Pb3BiAuS5 (space group R3m) by HSE06 with spin-orbit coupling => share of Rashba's pattern in the valence edge's spins in HSE06 58 %
CsSnTeF (space group P4mm) by HSE06 with spin-orbit coupling => share of Rashba's pattern in the valence edge's spins in HSE06 46 %
BiAsTe2S (space group R3m) by HSE06 with spin-orbit coupling => share of Rashba's pattern in the valence edge's spins in HSE06 100 %
PF3 (space group P63mc) by HSE06 with spin-orbit coupling => share of Rashba's pattern in the valence edge's spins in HSE06 0.00 %
Li4Tl(CN2)2(NH2) (space group Cmm2) by HSE06 with spin-orbit coupling => share of Rashba's pattern in the valence edge's spins in HSE06 73 %